First-principles data

Formula; Symmetry; System; Functional; Remark; Result
AlMe3 adsorbed on hydroxylated wurtzite ZnO(10-10), with 3.0 terminal OH, 3.0 bridging OH and 3.0 H2O per nm²; -; molecularly adsorbed at 0.75 per nm²; RPBE-D3//r²SCAN+rVV10; "not checked against measurements; counts from the monomer, though the vapour can be largely dimers; a bond of the surface opens"; binding energy to the surface (negative if bound) -1.47 eV
pristine Ru(0001); -; "Cl atom (in Cl3MoO; bonded to Mo, and to Ru of the surface) of the adsorbed product of the step MoOCl4 → MoOCl3* + Cl*, adsorbed at an areal density of 0.99/nm²"; r²SCAN ΔSCF on r²SCAN+rVV10 geometries; "not checked against measurements; the product may have lower forms"; "ΔE_B(Cl 2p3/2) relative to Mo-bonded Cl in MoOCl4 gas with the surface's pre-adsorption work function added -1.81 eV; initial-state component of the Cl 2p3/2 binding energy shift with respect to Cl bound to Mo in gaseous MoOCl4, vacuum-referenced by adding the adsorbate-free surface's work function 0.52 eV; Cl 2p3/2 final-state shift (screening part only) vs. Mo-bonded Cl in MoOCl4(g), after adding the adsorbate-free surface work function -2.33 eV"
Mo6Se8Sn; R-3, rhombohedral; r2SCAN-optimized geometry; LAK; -; "(ρ₀λ)_a, constant mean free path 73.0 ×10⁻¹⁶ Ω m²; (ρ₀λ)_c, constant mean free path 46.5 ×10⁻¹⁶ Ω m²; resistivity scaling figure of merit ρλ (constant-λ approximation, from orientation-averaged σ) 61.3 ×10⁻¹⁶ Ω m²"
amorphous phase of In-Ga-Zn-O with 4:1:1 cation stoichiometry; -; "O atom (bonded to 4 In; 3.58 Å from the defect) at an O vacancy holding one H (charge -1; as H on metal; the missing O was bonded to 2 In, 1 Ga and 1 Zn; nearest metals Zn at 1.8 Å, In at 1.8 Å, Zn at 2.5 Å, In at 2.7 Å and In at 3.5 Å)"; LAK on r²SCAN geometries; "such values missed their lab check; a learned potential made the glass; it may ionize in a larger cell; metals trap two of the electrons, and in HSE06 such forms are almost never as stable as charge +1"; ¹⁷O quadrupole coupling constant (C_Q) 2.13 MHz
beta-MoGe2; I4/mmm; r2SCAN structure; DFT (PBEsol); -; average carrier speed at the Fermi level 4.79 ×10⁵ m/s
the reaction Al(CH3)3* → Al(CH3)2* + CH3* on Al/Ir-terminated IrAl(110); -; -; RPBE//rev-vdW-DF2; "a bond is so stretched that an adsorbate may be little more than its pieces; the path may not begin at the reactant's pose; no saddle was found on the path"; peak energy of the proposed reaction pathway with respect to the adsorbed reactant 0.00 eV
missing gallium atom with added H near the interface of amorphous Al2O3 on amorphous InGa3Zn2O8; -; 2.2 Å deep in a-InGa3Zn2O8, measured from interface 1; hybrid DFT (HSE06); "one site in one model; the defect moves or rebonds away from this site; includes a wider rearrangement of the stack; this method missed its lab check"; ε(0/-2) − E_VBM, a-InGa3Zn2O8 1.58 eV
the reaction CF3C(O)2CHC(CF3)O* → hfac* + O* on Rh(211); -; hfac: hexafluoroacetylacetonate; harmonic transition-state theory on r²SCAN+rVV10//rev-vdW-DF2; "the same calculation in rev-vdW-DF2 missed its lab check on barriers; the slab's lower magnetic state isn't used"; "lg(k_fwd/s⁻¹) at 200 °C 7.2; lg(k_fwd/s⁻¹) at 300 °C 8.4; lg(k_fwd/s⁻¹) at 400 °C 9.3; log10 of the backward rate constant in site⁻¹ s⁻¹ at 300 °C and unit coverages 1.3"
α-cristobalite SiO2(101) with 4.9 Q³ silanols/nm²; -; "O atom (in Cl2H2MoNO; bonded to Mo) of the adsorbed product of the step O-MoOCl3* + NH3 → O-MoOCl2(NH2)* + HCl (earlier: MoOCl4 binds at O-H and loses Cl as HCl), adsorbed at an areal density of 0.61/nm²"; r²SCAN ΔSCF on r²SCAN+rVV10 geometries; "not checked against measurements; the product may have lower forms"; "O 1s BE shift (reference: O attached to Mo in MoOCl4 vapor) -1.06 eV; O 1s BE shift, initial-state part (reference: O bonded to Mo in gas-phase MoOCl4) -0.53 eV; O 1s final-state shift (screening part only) vs. Mo-bonded O in MoOCl4(g) -0.53 eV"
reactant complex of the gas-phase ligand exchange Ru(EtCp)(dmpd) + AlH3 → RuH(dmpd) + AlH2(EtCp); -; "singlet; dmpd: 2,4-dimethylpentadienyl"; PW6B95-D3(BJ)//ωB97X-D3(BJ); not checked against measurements; enthalpy relative to the separated reactants at 298 K -90.8 kJ mol⁻¹
gas-phase dissociation BH2Et → BH2 + C2H5; -; -; CCSD(T)//ωB97X-D3(BJ); not checked against measurements; bond cleavage energy at 0 K 4.33 eV
a shorted capacitor of wurtzite AlN (0001) between O-ended RuO2(101) electrodes; -; 8 cation planes thick, rutile RuO2 strained to fit the film, single domain; LDA on r²SCAN+rVV10 geometries; "the same calculation in r2SCAN+rVV10 missed its lab check; an electrode reconstructed; an interface reacted; includes any change in the interface's bonding"; ΔΦ_B for electrons (P away from electrode − P toward electrode) 1.22 eV